First-principles data

Crystal, Space group, System, Method, Remark, Result
orthorhombic La1 Mn1 Si2, Cmcm, "+3.6% biaxial strain parallel to (100), zero out-of-plane strain", PBE, doubtful, energy relative to the unstrained cell 32.32 meV/atom
cubic ordered Mg0.75Cd0.25Te, P-43m, -, LDA, -, volume 33.0 Å³ per atom